DFT results

ordered Ge0.5Si2.5N4 (I-4, #82), neutral N-site vacancy (V_N) (next to 1 Ge and 2 Si), 28-atom cell | WC | theoretical widest gap near the Fermi level: 1.183 eV | theoretical gap between filled and empty levels: 0.211 eV